Simulation summary

We ran r2SCAN on Ru_{Ir} in Al4 Co1 Ir2 La1 (R-3m, rhombohedral) (1 in 8) and found that its density of states within about 0.4 eV of the Fermi level is 0.424 states/eV per atom.